{"formula": "SnS2 monolayer on a polar single-layer CuInP2Se6 substrate", "case": "√3×√3 supercell stacked on 1×1 with a 30° rotation, lattice mismatch taken up by the polar layer, whose dipole points towards the SnS2 on its side with Cu", "xc": "HSE06 on r²SCAN+rVV10 geometries", "remark": "not checked against measurements", "valence band offset (SnS2's edge minus the polar layer's) [eV]": -1.376, "valence band edge of SnS2 relative to the vacuum below the polar layer [eV]": -7.682, "conduction band offset (SnS2's edge minus the polar layer's) [eV]": -1.383, "conduction band edge of SnS2 relative to the vacuum below the polar layer [eV]": -5.186}
{"formula": "stack of nitrided SiO2 on the polar faces of 4H-SiC", "case": "interface 1, the Si face, (0001), of 4H-SiC against nitrided SiO2", "xc": "DFT (r2SCAN)", "remark": "one small model of the interface; the same calculation in HSE06 missed its lab check", "valence band offset (VBM of 4H-SiC less that of amorphous SiO2) [eV]": 2.13, "conduction band offset (CBM of amorphous SiO2 less that of 4H-SiC) [eV]": 1.63}
{"formula": "stack of Al-doped HfO2/SiO2 on Si(001)", "case": "interface 2, the first interface of SiO2 with HfO2", "xc": "HISS", "remark": "one small model of the interface; the same calculation in HSE06 missed its lab check", "valence band offset (VBM of amorphous SiO2 less that of amorphous HfO2) [eV]": -0.34, "conduction band offset (CBM of amorphous HfO2 less that of amorphous SiO2) [eV]": -1.85}
{"formula": "GeO2/Ge(001) heterojunction", "case": "at interface 2", "xc": "hybrid DFT (HSE06)", "remark": "one small model of the interface; this method missed its lab check", "valence band offset (VBM of Ge less that of amorphous GeO2) [eV]": 3.17, "conduction band offset (CBM of amorphous GeO2 less that of Ge) [eV]": 1.35}
{"formula": "stack of SiO2 on Si(001) under 1.5% biaxial tension", "case": "at interface 1", "xc": "hybrid DFT (HSE06)", "remark": "one small model of the interface; this method missed its lab check", "valence band offset (VBM of Si less that of amorphous SiO2) [eV]": 3.52, "conduction band offset (CBM of amorphous SiO2 less that of Si) [eV]": 3.08}
{"formula": "a-ZrO2 film on a-Al2O3", "case": "at interface 1", "xc": "TASK", "remark": "one small model of the interface; the same calculation in HSE06 missed its lab check", "valence band offset (VBM of amorphous ZrO2 less that of amorphous Al2O3) [eV]": -0.02, "conduction band offset (CBM of amorphous Al2O3 less that of amorphous ZrO2) [eV]": 1.47}
{"formula": "stack of h-BN on monolayer MoS2", "case": "at interface 2", "xc": "HSE06+D3(BJ)", "remark": "this method missed its lab check", "valence band offset (VBM of monolayer MoS2 less that of h-BN) [eV]": 0.40, "conduction band offset (CBM of h-BN less that of monolayer MoS2) [eV]": 3.01}
{"formula": "monolayer ZrSe2 on a polar monolayer of α-In2Se3-type Ga2Se3", "case": "1×1 on 1×1 cells, the polar layer strained to fit, the polar layer's dipole away from ZrSe2, which lies on its sixfold side", "xc": "HSE06 on r²SCAN+rVV10 geometries", "remark": "not checked against measurements", "valence band offset (ZrSe2's edge minus the polar layer's) [eV]": 0.496, "valence band edge of ZrSe2 relative to the vacuum below the polar layer [eV]": -4.895, "conduction band offset (ZrSe2's edge minus the polar layer's) [eV]": -0.264, "conduction band edge of ZrSe2 relative to the vacuum below the polar layer [eV]": -3.734}
{"formula": "HfSe2 monolayer on a polar single-layer CuInP2Se6 substrate", "case": "commensurate √3×√3/1×1 stack, 30° relative rotation, matching strain applied to the polar layer, its dipole moment directed away from HfSe2, which faces its copper-free side", "xc": "rev-vdW-DF2", "remark": "not checked against measurements", "valence band offset (HfSe2's edge minus the polar layer's) [eV]": 0.290, "valence band edge of HfSe2 relative to the vacuum below the polar layer [eV]": -5.324, "conduction band offset (HfSe2's edge minus the polar layer's) [eV]": -0.137, "conduction band edge of HfSe2 relative to the vacuum below the polar layer [eV]": -4.833}
{"formula": "a-Y2O3 film on a-SiO2", "case": "at interface 2", "xc": "hybrid DFT (HSE06)", "remark": "one small model of the interface; this method missed its lab check", "valence band offset (VBM of amorphous Y2O3 less that of amorphous SiO2) [eV]": 1.88, "conduction band offset (CBM of amorphous SiO2 less that of amorphous Y2O3) [eV]": 0.43}
{"formula": "stack of amorphous Al2O3 on monolayer MoS2", "case": "at interface 2", "xc": "HSE06+D3(BJ)", "remark": "one small model of the interface; this method missed its lab check", "valence band offset (VBM of monolayer MoS2 less that of amorphous Al2O3) [eV]": 1.13, "conduction band offset (CBM of amorphous Al2O3 less that of monolayer MoS2) [eV]": 2.19}
{"formula": "monolayer WS2 on a polar monolayer of CuBiP2S6", "case": "2×2 on 1×1 cells, the polar layer strained to fit, the polar layer's dipole away from WS2, which lies on its side without the Cu", "xc": "optB86b-vdW", "remark": "not checked against measurements", "valence band offset (WS2's edge minus the polar layer's) [eV]": 0.507, "valence band edge of WS2 relative to the vacuum below the polar layer [eV]": -5.579, "conduction band offset (WS2's edge minus the polar layer's) [eV]": 0.389, "conduction band edge of WS2 relative to the vacuum below the polar layer [eV]": -3.688}
{"formula": "a stack of amorphous Hf0.5Zr0.5O2 on amorphous SiO2", "case": "interface 2", "xc": "hybrid DFT (HSE06)", "remark": "one small model of the interface; this method missed its lab check", "valence band offset (VBM of amorphous Hf0.5Zr0.5O2 less that of amorphous SiO2) [eV]": 0.48, "conduction band offset (CBM of amorphous SiO2 less that of amorphous Hf0.5Zr0.5O2) [eV]": 1.68}
{"formula": "stack of Al2SiO5 on GaN(0001)", "case": "interface (2): Al2SiO5/GaN, GaN surface orientation (000-1), N-face", "xc": "DFT (r2SCAN)", "remark": "one small model of the interface; the same calculation in HSE06 missed its lab check", "valence band offset (VBM of GaN less that of amorphous Al2SiO5) [eV]": 0.71, "conduction band offset (CBM of amorphous Al2SiO5 less that of GaN) [eV]": 1.54}